First-principles data

Q: What does optB88-vdW//rev-vdW-DF2 give for the elementary step CCHCHCHO* + * → CCHCCHO* + H* on Mo(321) (remark: not checked against measurements)?
A: The reaction energy (each species adsorbed separately) is -0.48 eV.

Task: estimate the rev-vdW-DF2//r²SCAN+rVV10 result for the reaction Ru(EtCp)(dmpd) → C14H19Ru* + H* (by C-H scission; Ru(EtCp)(dmpd) = (2,4-dimethylpentadienyl)(ethylcyclopentadienyl)ruthenium) at a full inhibitor layer of 3-hexyne (bound by hexyne → C6H9* + ½ H2; 3.2 per nm²), less one molecule per cell, on clean (0001) surface of ruthenium (1.57 nm² supercell) (remark: not checked against measurements).
Answer: reaction energy (from the separated reactants to the adsorbed products) 0.43 eV